| Crystal | Symmetry | Functional | E above hull [meV/atom] | E_coh [eV atom⁻¹] | Theoretical density [g/cm³] |
|---|---|---|---|---|---|
| monoclinic SrCa₂MgBr₈ | No. 10 | r²SCAN+rVV10 | 40 | 3.81 | 3.64 |